Calculated properties

formula & symmetry & system & theory & workfunction [eV] \\
\hline
Sc-Ir-Ga compound ScIrGa$_{2}$ & P2$_{1}$/m & (001) surface plane, film thickness 9.6 Å & WC & 3.47 \\
La-Rh-Ni-Ga compound LaRhNiGa$_{2}$ & P4/nmm & (100) surface plane, film thickness 4.3 Å & r²SCAN+rVV10 & 2.72 \\